DFT results

1. TaNb3VN5 in P3m1: HSE06 (remark: doubtful: it includes the strain energy of another functional's geometry) E_form -1.25 eV/atom
2. hexagonal PtAg2Cu3 in P-6m2, hexagonal: r²SCAN E_form 0.05 eV/atom
3. Ta3CN2 in Amm2: HSE06 (remark: doubtful: it includes the strain energy of another functional's geometry) E_form -1.00 eV/atom
4. rhombohedral ordered Al0.5Ga0.5As0.5Sb0.5 in R3m, rhombohedral: OFR2 E_form -0.27 eV/atom
5. tetragonal LaAu4In2 in I4/mmm, tetragonal: GGA-PBEsol E_form -0.52 eV/atom
6. monoclinic Rb2YScS4 in P2/m, monoclinic: r²SCAN E_form -2.10 eV/atom
7. monoclinic InAl3N3As in Pm, monoclinic: SevenNet-0 (machine-learned potential) E_form -0.65 eV/atom
8. tetragonal ordered Hf0.5Ti0.5In0.5Al0.5 in P4mm, tetragonal: r²SCAN E_form -0.34 eV/atom
9. trigonal TiNbNi2Zn2 in P-3m1, trigonal: MS0 E_form -0.29 eV/atom
10. rhombohedral Lu2BiTe in R-3m, rhombohedral: SevenNet-l3i5 (machine-learned potential) E_form -0.94 eV/atom
11. Sr3SnO4 in Amm2: HSE06 E_form -2.37 eV/atom
12. AuCdGaTe3 in Cm: r²SCAN E_form -0.34 eV/atom
13. orthorhombic Zr2VSi2Ge in Cmmm, orthorhombic: N12 E_form -0.62 eV/atom
14. tetragonal ordered Sc0.2Ga0.8N in I4/m, tetragonal: HSE06 E_form -0.46 eV/atom
15. rhombohedral BaRhAs2 in R-3m, rhombohedral: r²SCAN E_form -0.86 eV/atom
16. monoclinic ScAlO3 in P21/m, monoclinic: HSE06 E_form -3.44 eV/atom
17. cubic MgPtCuPb in F-43m, cubic: r²SCAN E_form -0.19 eV/atom
18. trigonal Zr2TaVN4 in P3m1, trigonal: MACE-MPA-0 (machine-learned potential) E_form -1.32 eV/atom
19. orthorhombic ordered Ba0.5Sr0.25Ca0.25Te in Cmmm, orthorhombic: SevenNet-0 (machine-learned potential) E_form -1.75 eV/atom
20. hexagonal Au5In in P-62m, hexagonal: r²SCAN E_form -0.10 eV/atom
21. monoclinic Zn2PCl2 in C2/m, monoclinic: GGA-PBEsol E_form -0.72 eV/atom
22. orthorhombic Rb2MgI3Cl in Immm, orthorhombic: r²SCAN E_form -1.79 eV/atom
23. Al4ZnGa in P4/mmm: SevenNet-0 (machine-learned potential) E_form 0.02 eV/atom
24. hexagonal BaAuIn in P-6m2, hexagonal: HSE06 E_form -0.62 eV/atom
25. monoclinic Sn3Se4 in C2/m, monoclinic: r2SCAN+rVV10 (remark: doubtful: it includes the strain energy of another functional's geometry) E_form -0.40 eV/atom
26. rhombohedral Mg6HgSe3Te4 in R3m, rhombohedral: AM05 E_form -0.86 eV/atom
27. hexagonal ordered Mg0.5Cd0.5S0.5Se0.5 in P63mc, hexagonal: SCAN E_form -1.14 eV/atom
28. InGa2BPN3 in Cm: optB86b-vdW (remark: doubtful: it includes the strain energy of another functional's geometry) E_form -0.21 eV/atom
29. ZrMnZn4 in F-43m: r²SCAN E_form -0.19 eV/atom
30. rhombohedral Hf2CdC in R-3m, rhombohedral: GGA-PBEsol E_form -0.62 eV/atom
31. monoclinic TaWAl2 in Pm, monoclinic: PET-OMat-S (machine-learned potential) E_form -0.14 eV/atom
32. ZrS2 in Pca21: AM05 E_form -1.42 eV/atom; vs experiment: ZrS2 (α, P-3m1): formation enthalpy -577.39 kJ/mol (298 K)